Simulation summary

* Sr3GeO (Pnma): DFT-HSE06 computed direct gap E_g^dir 0.78 eV, computed E_g (with SOC) 0.74 eV